Simulation summary

With PBEsol, we obtain for the neutral point defect Vac_Pd in Sc3Pd2Ge4 in C2/m (27-atom cell, from the pure elements) a defect formation energy of 1.49 eV.